Simulation summary

| compound | symmetry | case | method | remark | result |
|---|---|---|---|---|---|
| Si(111), with one OH on each top Si atom | - | recoil ejection of H from the surface, kick along the outward normal to the H atom, which has 1 H-O bond to the surface and lies 0.01 Å below the highest atom, 1.15 nm² cell at 0 K, one trajectory after a recoil of 5.394 eV | r2SCAN molecular dynamics | - | change in potential energy ΔU at t = 1.76 fs 1.61 eV; change in potential energy ΔU at t = 4.14 fs 3.73 eV; change in potential energy ΔU at t = 9.08 fs 4.53 eV; change in potential energy ΔU at t = 16.5 fs 4.23 eV |
| W(110), with half a layer of O in threefold hollows (2×1) | - | etch step *W + *OH + HCl(g) → *W-Cl + H2O(g) (HCl turning OH into H2O; once the site has reacted with 1 HCl), 1.13 nm² cell | r2SCAN+rVV10 | not checked against measurements; a better way to the gas may need less; a lower path may exist | overall barrier including desorption (largest rise from any state to a later one) 0.74 eV |
| a-InGaZnO4 | - | O atom (bonded to 2 Ga and 1 Zn; 3.83 Å from the defect) at an O vacancy holding one H (charge -1; as H on metal; the missing O was bonded to 2 Ga and 1 Zn; nearest metals Ga at 1.6 Å, Zn at 1.6 Å, Ga at 1.9 Å, Zn at 3.6 Å and Ga at 3.8 Å) | LAK on r2SCAN geometries | such values missed their lab check; a learned potential made the glass; metals trap two of the electrons, and in HSE06 such forms are almost never as stable as charge +1; includes a lasting rearrangement of the glass | ¹⁷O C_Q 4.28 MHz |
| metal–ferroelectric–metal stack (P4mm BaTiO3 (001) film, RuAl (001) electrodes with Ru termination, short-circuited) | - | 16 cation planes thick, ending in TiO2 below and BaO above, CsCl-type RuAl strained to fit the film, abrupt single-domain model, polarized toward the top interface | r2SCAN+rVV10 | not checked against measurements; the electrode is strained by up to 5.9%; carriers spilled into the film in r2SCAN+rVV10, so barriers and fields reflect a pinned band edge, not the interface | polarization perpendicular to the film for the geometry of its central layers, taken at zero electric field 22.0 μC cm⁻²; electric displacement D at the film center 20.8 μC cm⁻² |
| layered hexagonal (held flat) Al0.75Sc0.25N with La on 8.33% of the cation sites | - | clamped to the wurtzite phase's (0001) plane at +2% biaxial strain, one quasi-random Al32Sc12La4N48 cell | HSE06 on r2SCAN+rVV10 geometries | this method missed its lab check | calculated bandgap energy (counting any defect levels) 2.5 eV |
| H at the Σ17 (410)[001] symmetric tilt grain boundary in fcc Cu | - | one solute atom per 0.79 nm² | RPBE | the same calculation in r2SCAN missed its lab check | solute binding energy at the most stable site relative to an interstitial site in bulk Cu, negative if bound -0.22 eV |
| the gas-phase dissociative electron attachment e⁻ + Si(CH2tBu)(OMe)3 → Si(CH2tBu)(OMe)2 + OCH3⁻ | - | - | r2SCAN-D4//ωB97X-D3(BJ) | not checked against measurements | thermodynamic energy threshold E_thr at 0 K 3.51 eV |
| monoclinic ZrO2 | P21/c | interstitial H next to interstitial O, charge 0, spin 1/2, about C1 symmetry, nucleus: Zr with 8 O at 2.10 to 2.40 Å, 2.21 Å from the atom with the most spin | HSE06 | this charge is never the stable one; the isotropic part is numerically unsure by about 3 MHz; the isotropic part lacks core polarization | isotropic hyperfine parameter a for zirconium-91 9.83 MHz |
| 2H-WS2 | P63/mmc | Bi on S's site | HSE06 | not checked against measurements | most positive thermodynamically stable charge state 0.00 e; lowest stable charge state -1 e |
| amorphous HfO2 with a surface OH density of 6.7 nm⁻² | - | Xe atom (no bond to the surface) of reacted XeF2 (split into Xe (with no bond to the surface) and 2 × F (on Hf)), coverage 0.84 per nm² | r2SCAN+rVV10 | one small patch, and a learned potential made the glass; other products may be lower | height above the topmost non-hydrogen atom of the adsorbate-free surface 0.2 Å |
| gas-phase elimination of atomic chlorine from HfClBr⁺ yielding HfBr⁺ | - | - | ωB97M-V//ωB97X-D3(BJ) | not checked against measurements; spin-contaminated | ΔE_diss(0 K) 4.61 eV |
| a single Ru adatom on two layers of pseudomorphic Pt on Ru(0001) | - | - | r2SCAN+rVV10 | the added element's arrangement is assumed | energy in the hcp hollow less that in the fcc hollow 0.072 eV |